First-principles data

* Fe2IrGa (F-43m): DFT-r2SCAN ρ 11.97 g cm⁻³, E_hull (compound itself excluded from the hull) 23 meV/atom, cohesive energy per atom 5.07 eV/atom, DOS at the Fermi level 0.63 per eV per atom
* α-CuAlCl₄: DFT-r2SCAN ρ 2.61 g cm⁻³, E_hull (compound itself excluded from the hull) -9 meV/atom, cohesive energy per atom 3.51 eV/atom
* ScZr₂N₃ (#12): DFT-r2SCAN ρ 6.31 g cm⁻³, E_hull (compound itself excluded from the hull) 5 meV/atom, cohesive energy per atom 7.00 eV/atom, DOS at the Fermi level 0.26 per eV per atom
* HfTi3 (P63/mmc): DFT-r2SCAN ρ 7.19 g cm⁻³, E_hull (compound itself excluded from the hull) 44 meV/atom, cohesive energy per atom 5.07 eV/atom, DOS at the Fermi level 0.88 per eV per atom
* Sc₄GeTe₃ (#12): DFT-r2SCAN ρ 5.39 g cm⁻³, E_hull (compound itself excluded from the hull) 3 meV/atom, cohesive energy per atom 4.63 eV/atom, DOS at the Fermi level 0.53 per eV per atom
* CuPdSbS₃ (#19): r²SCAN+rVV10 ρ 5.48 g cm⁻³, E_hull (compound itself excluded from the hull) -27 meV/atom, cohesive energy per atom 3.85 eV/atom
* Zr₃TaCo₈ (#160): DFT-r2SCAN ρ 9.38 g cm⁻³, E_hull (compound itself excluded from the hull) 66 meV/atom, cohesive energy per atom 5.40 eV/atom, DOS at the Fermi level 0.73 per eV per atom
* LaPtAl₄ (#63): DFT-r2SCAN ρ 6.25 g cm⁻³, E_hull (compound itself excluded from the hull) 33 meV/atom, cohesive energy per atom 4.79 eV/atom, DOS at the Fermi level 0.33 per eV per atom
* D03 FeCo₃: DFT-r2SCAN ρ 8.65 g cm⁻³, E_hull (compound itself excluded from the hull) 29 meV/atom, cohesive energy per atom 4.77 eV/atom, DOS at the Fermi level 0.89 per eV per atom
* PdIr₂F₉ (#2): DFT-r2SCAN ρ 7.22 g cm⁻³, E_hull (compound itself excluded from the hull) 5 meV/atom, cohesive energy per atom 3.75 eV/atom
* AgGa₅Te₈ (#111): r²SCAN+rVV10 ρ 5.71 g cm⁻³, E_hull (compound itself excluded from the hull) 6 meV/atom, cohesive energy per atom 3.09 eV/atom
* MgIn₂Bi (#123): r²SCAN+rVV10 ρ 7.34 g cm⁻³, E_hull (compound itself excluded from the hull) 92 meV/atom, cohesive energy per atom 2.46 eV/atom, DOS at the Fermi level 0.36 per eV per atom
* MgGa₂SnN₄ (#121): rev-vdW-DF2 ρ 5.48 g cm⁻³, E_hull (compound itself excluded from the hull) 37 meV/atom
* alpha-BeSO₄: DFT-r2SCAN ρ 2.50 g cm⁻³, E_hull (compound itself excluded from the hull) -186 meV/atom, cohesive energy per atom 4.97 eV/atom [measured: density 2.5 g/cm³ (tetragonal, 298 K)]
* TbFe₆Ge₆ (#71): DFT-r2SCAN ρ 8.32 g cm⁻³, E_hull (compound itself excluded from the hull) 3 meV/atom, DOS at the Fermi level 0.38 per eV per atom
* Ce₃BiTe₂ (#164): r²SCAN+rVV10 ρ 7.25 g cm⁻³, E_hull (compound itself excluded from the hull) 4 meV/atom, cohesive energy per atom 4.95 eV/atom, DOS at the Fermi level 0.83 per eV per atom